compound  symmetry  system  theory  remark  result
low quartz (SiO$_2$)  -  Li in an interstitial position paired with B replacing Si, -1 charge state, S = 1/2, symmetry close to C1  DD-PBE0 on HSE06 geometries  this charge is never the stable one  spin population summed over all B atoms 0.00 electrons; spin population summed over all Li atoms 0.19 electrons; spin population summed over all O atoms 0.38 electrons; spin population summed over all Si atoms 0.43 electrons
h-BN  P63/mmc  C on B's site next to a vacancy of B, at the measured lattice, charge 0, spin 1, about Cs symmetry  HSE  not fully relaxed  spin population summed over all B atoms 0.04 electrons; spin population summed over all C atoms -0.01 electrons; spin population summed over all N atoms 1.97 electrons
cubic diamond (C)  -  substitutional O paired with substitutional B, -2 charge state, S = 1/2, symmetry close to C1  DD-PBE0 on HSE06 geometries  -  spin population summed over all B atoms 0.00 electrons; spin population summed over all C atoms 0.88 electrons; spin population summed over all O atoms 0.12 electrons